Simulation summary

Task: estimate the AM05 result for YSiGe (P-6m2) (P-6m2 ordered phase, 100% dissimilar pairs).
Answer: calculated E<sub>g</sub> 0.0 eV

Q: What does hybrid DFT (HSE06) give for Hf<sub>2</sub>ZrO (Cc) ((001) in-plane biaxial strain of +1%, no out-of-plane cell relaxation)?
A: The calculated E<sub>g</sub> is 0.0 eV.

Q: What does N12-SX give for pyrite-type GeN2 (Pa-3)?
A: The calculated E<sub>g</sub> is 4.0 eV.

Q: What does r2SCAN+D3(BJ) give for InTeBr (C2/m) (on the lattice of RhTeBr)?
A: The calculated E<sub>g</sub> is 0.0 eV.

Task: estimate the PBEsol+DMFT result for Cr<sub>8</sub>InGa (P4/m).
Answer: calculated E<sub>g</sub> 0.0 eV

Task: estimate the hybrid DFT (HSE06) result for platinum (-2.4% strain applied along the [001] axis).
Answer: calculated E<sub>g</sub> 0.0 eV
Measurements on unstrained Pt (Fm-3m) find a band gap of 0 eV (a metal, no gap).

Task: estimate the HSE06+D3(BJ) result for SbS (P-3m1).
Answer: calculated E<sub>g</sub> 0.0 eV

Task: estimate the vdW-DF result for Ti<sub>2</sub>CuAl (P2<sub>1</sub>/m) (+2.4% strain applied along the [100] axis).
Answer: calculated E<sub>g</sub> 0.0 eV